First-principles data

Task: estimate the DFT (PBE) result for monoclinic O4TiW in P21/c, monoclinic.
Answer: lattice parameter a 5.616 angstrom, lattice constant b 4.799 angstrom, unit-cell parameter c 5.632 angstrom, calculated density 7.339 g cm⁻³, average nearest-neighbor distance ⟨dNN⟩ 1.990 angstrom and β (conventional cell) 118.2 °

Q: What does rev-vdW-DF2 give for monoclinic Br3In in P21/c, monoclinic?
A: The calculated density is 4.265 g cm⁻³, the average nearest-neighbor distance ⟨dNN⟩ is 2.526 angstrom, the lattice parameter a is 9.131 angstrom, the lattice constant b is 5.586 angstrom, the unit-cell parameter c is 11.36 angstrom and the β (conventional cell) is 107.6 °.
Experimentally, Br3In (monoclinic, C2/m) has a density of 4.74 g/cm³.

Task: estimate the optB86b-vdW result for rhombohedral HfN5Nb2Zr2 in R3m, rhombohedral (ε_biax = +0.8% in the (0001) plane).
Answer: DOS within ~0.2 eV of EF 0.360 states/eV per atom

Task: estimate the r2SCAN meta-GGA result for 4H-CGe in P63mc, hexagonal ((0001)-plane biaxial strain: +2%, cell clamped out of plane) (remark: without LO-TO splitting).
Answer: highest Γ-point phonon frequency 763 cm-1

Task: estimate the DFT (PBEsol) result for cubic As3In4Sb in P-43m, cubic.
Answer: lattice parameter a 6.202 angstrom, calculated density 5.609 g cm⁻³ and average nearest-neighbor distance ⟨dNN⟩ 2.672 angstrom

Task: estimate the HSE06@PBE result for monoclinic HgMgTe3Zn in Cm, monoclinic.
Answer: calculated Eg^dir 1.571 eV

Task: estimate the DFT (PBEsol) result for trigonal Ge2Pd3Pt2Sn3 in P3m1, trigonal (at p = 2 GPa).
Answer: DOS within ~0.2 eV of EF 0.454 states/eV per atom

Q: What does DFT (PBEsol) give for trigonal Bi2Se in P-3m1, trigonal (ε_biax = +1.2% in the (10-10) plane)?
A: The cell volume per atom is 30.4 Å³ per atom.